{"formula": "Ta4MoFe", "sg": "P-3m1", "xc": "DFT-r2SCAN", "compression modulus [GPa]": 194}
{"formula": "MgHgTe2", "sg": "R3m", "xc": "r²SCAN+rVV10", "compression modulus [GPa]": 41}
{"formula": "Tm4ZrN5", "sg": "I4/m", "xc": "DFT-r2SCAN", "compression modulus [GPa]": 205}
{"formula": "hexagonal InGaO3", "sg": "P63/mmc", "xc": "DFT-r2SCAN", "compression modulus [GPa]": 198}
{"formula": "Cu3Au7", "sg": "P4/mmm", "xc": "DFT-r2SCAN", "compression modulus [GPa]": 154}
{"formula": "LaHg2Bi", "sg": "P4/mmm", "xc": "DFT-r2SCAN", "compression modulus [GPa]": 48}
{"formula": "Ca8Ga8O19", "sg": "Cm", "xc": "DFT-r2SCAN", "compression modulus [GPa]": 137}
{"formula": "SrMg2(AsO4)2", "sg": "R-3", "xc": "DFT-r2SCAN", "compression modulus [GPa]": 71}